With r²SCAN with HSE06 band edges, we obtain for a silver vacancy (V_Ag) in TbErAg₂Se₄ (terbium erbium silver selenide) (Cmm2, #35) (in the growth limit that most favours this defect) an E_form (E_F at midgap) of -0.20 eV.